formula; symmetry; case; functional; remark; result
MnPd4 (110) surface; I4/m; slab thickness = 12.9 Å; PBEsol; not the ground state; "electronic DOS in a window of about ±0.2 eV centered on the Fermi energy 1.208 states/eV per atom; spin polarization P close to the Fermi level 26.49 %; largest atomic spin magnetic moment 3.983 μB"
NiCu; R-3m; (10-11) surface, 6.4 Å film; PBEsol; -; "electronic DOS in a window of about ±0.2 eV centered on the Fermi energy 1.132 states/eV per atom; spin polarization P close to the Fermi level -67.09 %; largest atomic spin magnetic moment 0.593 μB"
Hf6Ta2Si2GeC; C2; -; PBEsol; -; calculated electronic band gap 0.0 eV
RhAgCu5Al; Pmm2; -; r2SCAN-L; -; electronic DOS in a window of about ±0.4 eV centered on the Fermi energy 0.453 states/eV per atom
MoNi2Si3; R3m; -; r2SCAN; -; enthalpy of formation -0.2 eV atom⁻¹
Fe10Si; -; (100) surface slab, t ≈ 10 Å, outermost Fe atoms replaced with Ni; PBEsol; -; "average distance from each atom to its closest neighbor 2.369 Å; vertical height h between the lowest and highest atoms 9.258 Å; substituent–host nearest-neighbor distance in the film 2.292 Å"
Cr2RhN (11-20) surface; R3m; slab thickness = 8.0 Å; HSE06; -; work function Φ 4.2 eV
LiBi (110) surface; P4/mmm; slab thickness = 11.8 Å; PBEsol; -; "average distance from each atom to its closest neighbor 3.099 Å; extent of the slab's atomic coordinates along the surface normal 9.323 Å; minimum nearest-neighbour distance 3.061 Å"
Ir2Rh (110) surface; P4/mmm; slab thickness = 7.6 Å; PBEsol; -; work function Φ 5.5 eV
La5As4S; Fmmm; bismuth at the arsenic position (Bi_As) (site 1 of 2), 1 out of 12; HSE06; -; electronic DOS in a window of about ±0.4 eV centered on the Fermi energy 0.201 states/eV per atom
Cs2ZnP2Se6; P-1; chlorine at the selenium position (Cl_Se) (site 1 of 6), 1 out of 24; HSE06; -; "calculated maximum bandgap in the neighbourhood of the Fermi energy 1.379 eV; calculated HOMO-LUMO gap 1.262 eV; total spin moment per cell 1 μB; largest atomic spin magnetic moment 0.245 μB"
NbVMo8Si6; C2; neutral silicon vacancy (Vac_Si) (next to 8 Mo, 1 Nb and 1 V), simulation box of 32 atoms; r2SCAN; -; "average displacement of first-nearest-neighbor atoms away from the defect site -0.040 Å; displacement d_max of the most displaced host atom 0.156 Å"
ordered Hf0.25Zr0.75N; P4/mmm; fluorine at the nitrogen position (F_N) (next to 6 Zr), 1 out of 16; r2SCAN; -; "lattice constant a 3.241 Å; unit-cell edge length c 9.187 Å; mean distance between the dopant and its 6 nearest neighbours 2.445 Å; relative change in volume per atom 1.016 %"
LaY5Bi6; C2/m; -; HSE06; -; calculated electronic band gap 0.0 eV
NiGaSn; F-43m; neutral tin self-interstitial (Sn_i), simulation box of 24 atoms; r2SCAN; -; electronic DOS in a window of about ±0.4 eV centered on the Fermi energy 0.326 states/eV per atom
KZnP; P-6m2; mercury at the zinc position (Hg_Zn), with 12.5% mercury; HSE06; -; "lattice constant a 4.119 Å; unit-cell edge length c 5.155 Å; mean distance between the dopant and its 3 nearest neighbours 2.482 Å; relative change in volume per atom 1.789 %"